[mBJ] cubic boron arsenide (space group F-43m, no. 216), tin incorporated on the arsenic sublattice (SnAs), site fraction 1/27 (remark: doubtful: the moment doesn't fit the electron count, so bands are partly filled on this k-mesh): calculated widest gap near the Fermi level = 1.426 eV, calculated gap between filled and empty levels = 0.000 eV; vs experimental value: undoped BAs (zincblende, F-43m): band gap 1.82 eV
[DFT (LDA)] FeNiB (space group Fmmm): net magnetic moment = 0.63 μB/atom
[r²SCAN+rVV10] Rb3KSe2Br6Cl6 (space group R3m, no. 160) (remark: doubtful: it includes the strain energy of another functional's geometry): formation energy = -1.31 eV/atom
[DFT (LDA)] (11-20)-oriented zinc tin nitride surface (space group P-6m2, no. 187), film thickness 3.6 Å: density of states within about 0.2 eV of the Fermi level = 0.205 states/eV per atom
[DFT (PBE)] sodium silver fluoride Na3Ag2F5 (space group Immm, no. 71), (010) face, film thickness 4.9 Å: ionization energy = 5.19 eV
[hybrid DFT (HSE06)] indium scandium nitride InSc2N3 (space group P3m1, no. 156): calculated smallest direct gap = 2.892 eV
[DFT (PBE)] NiGe, (100) film, about 8 Å thick: density of states within about 0.2 eV of the Fermi level = 0.568 states/eV per atom
[PBE+D3(BJ)] NbSSe (space group P63mc, no. 186), 2D sheet, 4 ML: density of states within about 0.2 eV of the Fermi level = 0.868 states/eV per atom
[DFT (PBE)] lanthanum bismuth oxide La2BiO2 (space group I4/mmm, no. 139), (100) face, film thickness 4.1 Å: surface energy = 0.67 J/m2
[DFT (r2SCAN)] (100)-oriented ordered CdSe0.5Te0.5 surface (space group P4/nmm, no. 129), film thickness 6.3 Å (remark: doubtful): density of states within about 0.2 eV of the Fermi level = 0.293 states/eV per atom
[DFT (PBEsol)] Al2CTe (space group R3m), (11-20) surface, 3.6 Å film: ionization energy = 5.06 eV
[rVV10] ZrHfS3Te (space group Cm, no. 8), 2D sheet, 2 ML: density of states within about 0.2 eV of the Fermi level = 0.122 states/eV per atom